Computed values

Q: What does HSE06 give for the complex formed by a B substitutional on Si and the O vacancy in hafnon (HfSiO₄) (charge 0, spin 1/2, about Cs symmetry, nucleus: Si with 4 O at 1.62 to 1.63 Å, 3.6 Å from the atom with the most spin) (remark: the isotropic part lacks core polarization)?
A: The isotropic ²⁹Si hyperfine coupling a is -12.2 MHz and the axial ²⁹Si hyperfine coupling b (A∥ = a + 2b) is -0.70 MHz.

Q: What does r²SCAN ΔSCF on r²SCAN+rVV10 geometries give for a C atom (in CH3; bonded to 3 H, and to Si of the surface) of reacted AlMe2Cl (split into CH3AlBrCl (with Br from the slab, with no bond to the surface) and CH3 (on Si)) on Si(100)-(2×1) with the dangling bond of every dimer atom saturated by one Br (surface coverage 0.85 nm⁻²) (remark: its lab check passed, but had no case like this; other products may be lower)?
A: The core-level C 1s binding energy (from the vacuum level of the adsorbate-free surface, calibrated to one measured line) is 288.62 eV.